Calculated properties

When CdYbLi [P$\bar{6}$m2] (uniaxial ε_[11$\bar{2}$0] = -4.5%, ε$_⊥$ = 0) is calculated with PBEsol, the density of states N(E) averaged over approximately E$_F$ ± 0.2 eV is 0.703 states/eV per atom, the total energy per atom referenced to zero strain is 8.827 meV/atom and the uniaxial stress σ (positive in tension) is -2.450 GPa. When C14H10Br2 [P21/c] is calculated with HSE06+D3, the cell parameter a is 5.688 Å, the cell length b is 16.70 Å, the c lattice constant is 7.184 Å, the ρ$_{calc}$ is 1.871 g/cm³, the average nearest-neighbour interatomic distance is 1.189 Å and the β angle of the conventional unit cell is 118.5 degrees. We ran RPA@r2SCAN on ZrSHCl [R3m] and found that its ΔH$_f$ is -1.50 eV per atom. We ran r2SCAN on TaMo6Cr [C2/m] (C2/m order) and found that its V/N is 15.4 Å3/atom. When MnTaMoIr [P4/nmm] is calculated with r2SCAN (remark: doubtful), the V/N is 15.3 Å3/atom. When AgBC$_4$N$_4$ [P$\bar{4}$3m] (uniaxial strain ∥ [001]: +0.8%) is calculated with r2SCAN, the total energy per atom referenced to zero strain is 0.075 meV/atom and the uniaxial stress σ (positive in tension) is 0.030 GPa. We ran r2SCAN on Mo$_2$WTaC$_4$ [P3m1] and found that its V/N is 10.7 Å3/atom. When W$_3$Ta [Immm] ((100)-plane biaxial strain: -1.5%) is calculated with LAK, the density of states N(E) averaged over approximately E$_F$ ± 0.2 eV is 0.330 states/eV per atom and the mean carrier speed at the Fermi energy is 8.040 10⁵ m/s. We ran PBEsol on In$_2$Cu$_4$Ni$_5$Sb [P3m1] and found that its ΔH$_f$ is 0.01 eV per atom. When Sn$_4$SrSe$_4$S [Immm] is calculated with HSE06, the computed VBM–CBM gap is 0.42 eV. We ran rVV10 on BiNi$_4$Hf$_4$Sb$_3$ [Pmm2] and found that its density of states N(E) averaged over approximately E$_F$ ± 0.4 eV is 0.648 states/eV per atom and its relative energy vs. Fmm2 ordering is -0.678 meV/atom. We ran r2SCAN on B$_5$Al$_2$Sb$_7$ [I$\bar{4}$m2] (remark: doubtful: the gap is so narrow that the bands may be crossed or inverted) and found that its computed VBM–CBM gap is 0.07 eV. When Ga$_3$Co$_4$Ti [I4/mmm] (under 9 GPa) is calculated with PBEsol, the cell parameter a is 3.945 Å, the c lattice constant is 11.52 Å, the ρ$_{calc}$ is 9.125 g/cm³, the average nearest-neighbour interatomic distance is 2.433 Å and the mean Ga-site bond distance (CN = 14) is 2.603 Å. We ran CHGNet 0.3.0 (machine-learned potential) on UIr2Ge2 [I4/mmm] (+3% biaxial strain in the (001) plane) (remark: not the ground state) and found that its V/N is 17.9 Å3/atom. When NiTa [Pm$\bar{3}$m] (using the TaCu cell parameters) is calculated with PBEsol, the density of states N(E) averaged over approximately E$_F$ ± 0.2 eV is 1.393 states/eV per atom and the maximum site-projected spin moment is 0.000 μB. We ran RPA@r2SCAN on FeGaAl [Pmmm] (remark: doubtful: it includes the strain energy of another functional's geometry) and found that its ΔH$_f$ is -0.22 eV per atom. We ran MS-PBEl on PbGa$_5$Sr$_5$ [P$\bar{6}$m2] and found that its density of states N(E) averaged over approximately E$_F$ ± 0.4 eV is 0.362 states/eV per atom. When Sn5Si4C3 [Pm] (on the lattice of Ge5Si4C3) is calculated with r2SCAN (remark: doubtful: the result may have an error that comes from the set-up or the analysis), the first-shell ⟨d⟩ at the Sn site is 2.241 Å. We ran r2SCAN+rVV10 on Ce2ZrO6 [P-3m1] and found that its V/N is 12.5 Å3/atom. When Pb3ZrTiRuO9 [Amm2] (+1.2% biaxial strain in the (100) plane) is calculated with r2SCAN, the maximum distance from Zr to its first-shell neighbors is 2.237 Å and the lattice strain Δd/d$_0$ of the (100) planes is -0.849 %. We ran r2SCAN on MnMoCaP$_2$ [I$\bar{4}$m2] (remark: doubtful: it relaxed to a cell whose proportions differ from the given one's by over 8%) and found that its V/N is 17.8 Å3/atom. When CuBiBaSe$_3$ [Cmcm] (using the BaBiCuTe$_3$ cell parameters) is calculated with r2SCAN, the effective mass of electrons is 0.30 m_e. When 9R-BaSiO$_3$ ((0001)-plane biaxial strain: +1.5%) is calculated with HSE06+BSE, the refractive index at 589 nm including excitonic effects is 1.975. In the lab, unstrained BaSiO3 (P212121) shows a refractive index of 1.67. When Cu$_3$Pd$_2$Ni$_2$Fe [P4mm] is calculated with PBEsol, the ρ$_{calc}$ is 9.985 g/cm³, the average nearest-neighbour interatomic distance is 2.471 Å, the cell parameter a is 3.790 Å, the c lattice constant is 6.675 Å and the mean Fe-site bond distance (CN = 12) is 2.571 Å.